First-principles data

NbPt3 (I4/mmm) / PBEsol+DMFT / largest screened d-shell local moment in the paramagnetic phase 0.106 μB / maximum instantaneous local moment of a d shell 1.706 μB / m*/m_band 1.064